DFT results

| Crystal | Space group | Theory | Remark | net magnetization [μ_B/atom] |
|---|---|---|---|---|
| TbTiVN4 | P21/c | r²SCAN | 4f moments left out | 0.0 |
| orthorhombic Al1 Mn4 Ti4 | Pmma | r²SCAN | - | 0.5 |
| LiMn2Pt2Ga | Pmmm | r²SCAN | - | 0.0 |
| Co5Al2Te3 | P63/mmc | r²SCAN+rVV10 | the magnetic order is undecided | 0.6 |
| BaSc2O4 | C2/c | r²SCAN | - | 0.0 |
| HgCd2 | I4/mmm | r²SCAN | - | 0.0 |
| BeGaSiP3 | Cc | r²SCAN+rVV10 | - | 0.0 |
| MgInZrN3 | P21 | r²SCAN | - | 0.0 |
| rhombohedral Br7 Ir1 Pt1 | R-3 | r²SCAN+rVV10 | - | 0.0 |
| cubic Fe4 Rh3 Sn4 Ti4 | P-43m | r²SCAN | - | 0.2 |
| orthorhombic N2 Sn1 Zn1 | Pmc2_1 | r²SCAN | - | 0.0 |
| BaCu2O3 | I41/amd | r²SCAN+U | - | 0.0 |
| In2WO3 | P21/c | r²SCAN | - | 0.0 |
| tetragonal Mg1 S2 Zn1 | I-42d | r²SCANh | - | 0.0 |
| tetragonal Pd5 V1 | I4_1/amd | r²SCAN | - | 0.0 |
| monoclinic F6 Sb1 Sc1 | P2_1 | r²SCAN+rVV10 | - | 0.0 |